Calculated properties

PET-OMat-S (machine-learned potential) predicts that tetragonal CaPt$_{2}$AlSi (calcium platinum aluminum silicide) (P4/nmm, #129) (remark: without LO-TO splitting) has a highest zone-center phonon frequency of 359 cm⁻¹. r²SCAN gives the (11$\bar{2}$0) face of trigonal LaLuO$_{3}$ (lanthanum lutetium oxide) (P3m1, #156) (5.6 Å thick) an electron affinity of 1.16 eV. LAK predicts that Sc3Al2As3Se3 (Pmm2) has a volume of 28.8 Å³ per atom. HSE06 predicts that $\mathrm{Ge_{Si}}$ in orthorhombic Mg$_{2}$Si (magnesium silicide) (Pnma, #62) (on 1 of 16 sublattice sites) has a substitution energy of -0.40 eV. r2SCAN+rVV10 gives Mo substituting for As in Co2AsO4Cl (P21/m) (1 in 4) a substitution energy of -1.75 eV. r²SCAN gives the (11$\bar{2}$0) face of hexagonal MoRuGe (molybdenum ruthenium germanide) (P$\bar{6}$m2, #187) (8.4 Å thick) a density of states within about 0.2 eV of the Fermi level of 0.823 states/eV per atom. HSE06 predicts that the tetragonal Ti-W-Ru compound Ti$_{2}$WRu(1 1 0) surface (P4/mmm, #123) (6.5 Å thick) (remark: doubtful: it includes the strain energy of another functional's geometry) has a surface energy of 3.03 J/m². SOGGA11 gives $\mathrm{In_{Mo}}$ (site 2 of 2) in hexagonal ZrMo$_{3}$S$_{8}$ (zirconium molybdenum sulfide) (P$\bar{6}$m2, #187) (on 1 of 9 sublattice sites) a density of states within about 0.4 eV of the Fermi level of 0.251 states/eV per atom. sX-LDA gives hexagonal Bi$_{2}$Ge$_{3}$O$_{9}$ (P6$_{3}$/m, #176) a computed widest gap near the Fermi level of 4.405 eV and a computed gap between filled and empty levels of 4.405 eV. r²SCAN gives $\mathrm{As_{Co}}$ in L12 VCo$_{3}$ (on 1 of 24 sublattice sites) a lattice constant a of 3.490 Å, a mean distance from the doped site to its 12 nearest neighbours of 2.513 Å and a change in volume per atom of 1.164 %. r2SCAN+SOC gives the tetragonal Mg-La-Cu-Ga compound MgLaCuGa$_{2}$(1 0 0) surface (I$\bar{4}$m2, #119) (4.3 Å thick) a work function of 3.22 eV. rev-vdW-DF2 predicts that Al substituting for Zn in Ti2Pt3Zn2 (R-3m) (1 in 8) (remark: doubtful: it includes the strain energy of another functional's geometry) has a substitution energy of -0.53 eV.